Simulation summary

## BeCr2Se4 [#227]
a test of r2SCAN's magnetic order (no splitting calculated) results
HSE06-calculated average altermagnetic (AM) splitting of opposite-spin bands: 0.000 eV

## LaTl2 [Cmmm]
the RPA on formation and cohesion (on PBEsol's orbitals) results
ACFDT-RPA formation energy: -0.41 eV/atom